Co4NbMn [F-43m] (m/n superlattice, m = 1, n = 1) was studied in MACE-MPA-0 (machine-learned potential), where its Voigt–Reuss–Hill shear modulus equals 75.97 GPa, its VRH Young's modulus equals 197.8 GPa, its maximum phonon frequency at Γ (simulation cell) equals 315.3 cm⁻¹, its polycrystalline Poisson's ratio ν (Hill average) equals 0.302, its longitudinal sound speed in the polycrystalline material equals 5.588 km s⁻¹ and its vt (polycrystal) equals 2.975 km s⁻¹.
Within DFT (PBEsol), SnCo2Cu [P4/mmm] is found to have a density of states within about 0.4 eV of the Fermi energy of 1.128 states/eV per atom, a spin polarization near EF of -52.66 %, a Voigt–Reuss–Hill shear modulus of 76.61 GPa, a VRH Young's modulus of 201.4 GPa, an elastic modulus C11 of 274.9 GPa and an elastic modulus C12 of 116.5 GPa.
Within DFT-LDA, Cu3CoCd2Mg2 [P4/mmm] (m/n superlattice, m = 2, n = 2) (remark: doubtful: differences from other cells or methods may come from unequal k-meshes, smearings or other settings) is found to have a magnetic moment of 0.1 μB per atom.
Within DFT (PBEsol), chalcopyrite ZnSiP2 [I-42d] is found to have a ΔHf of -0.3 eV atom⁻¹. Measurements on ZnSiP2 (I-42d) find a formation enthalpy of -123.9 kJ/mol.
Fe2Mn2Sc4Si3Ge [Pm] (m/n superlattice, m = 4, n = 4) was studied in r2SCAN meta-GGA, where its cell volume per atom equals 16 Å3/atom.
SrAlBi2 [P4/mmm] was studied in r2SCAN meta-GGA, where its cell volume per atom equals 30 Å3/atom.
Within v2-sregTM, Gd2NiZn3 [Pmm2] is found to have a density of states within about 0.4 eV of the Fermi energy of 0.757 states/eV per atom, a spin polarization near EF of 3.55 % and a maximum local spin moment of 6.898 μB.
Within DFT (PBEsol), Ag2CaGe2 [I4/mmm] is found to have a density of states within about 0.4 eV of the Fermi energy of 0.308 states/eV per atom.
Within CAM-B3LYP, Al2SeSCl2 [Pm] is found to have a computed band-gap energy of 7.7 eV.
Au4Pd [Immm] was studied in optB86b-vdW, where its density of states within about 0.4 eV of the Fermi energy equals 0.358 states/eV per atom.
Within HSE06 hybrid DFT, GdCsS2 [R-3m] is found to have a magnetic moment of 1.8 μB per atom.
Within r2SCAN meta-GGA, a 2D form of ordered GaTe0.5Se0.5 (remark: doubtful) is found to have a VBM depth below vacuum of 5.3 eV.
Co3NiCa2Sr2 [Pmm2] (m/n superlattice, m = 1, n = 1) was studied in DFT (PBEsol), where its ΔHf equals 0.2 eV atom⁻¹.
Within r2SCAN meta-GGA, Ga2In2P2AsSb [C2] (m/n superlattice, m = 3, n = 3) is found to have an electron effective mass of 0.05 m_e.
TiZrHf2C2Si2 [P1] (m/n superlattice, m = 2, n = 2) was studied in DFT (PBEsol), where its ΔHf equals -0.8 eV atom⁻¹.
Within PET-OMAD-S (machine-learned potential), Nb6TeS [F4132] (2 + 2 superlattice) is found to have a B0 of 167 GPa.